Calculated properties

Hf2Ni2Al (P4/mbm, no. 127) was studied in PET-MAD-S 1.6 (machine-learned potential), where its volume equals 15.8 Å^3/atom.
HfW2N3 (P-3m1) (at 4 GPa) was studied in DFT (PBE), where its volume equals 10.6 Å^3/atom.